First-principles data

Task: estimate the r2SCAN result for Pt3CuGe6 in R-3m (+2% uniaxial strain along [0001]).
Answer: volume 17.7 Å³/atom